{"formula": "amorphous SiO2 with 1.4 free OH groups per square nanometre", "case": "ligand transfer O* + CF4 → O-CF3* + F*, which hands F to a top Si atom (originally bonded to 4 O), 1.45 nm² supercell", "xc": "rev-vdW-DF2//r2SCAN+rVV10", "remark": "not checked against measurements; one patch of a glass that a learned potential made; the site is in a strained three-membered ring; the surface is metastable, as it has a lower form", "adsorption energy of the reactant in the initial state, negative when bound [eV]": -0.21, "energy of reaction, separated reactants to product [eV]": -0.95, "minimum ΔE_rxn over the sites sampled (separated reactants → product) [eV]": -1.76}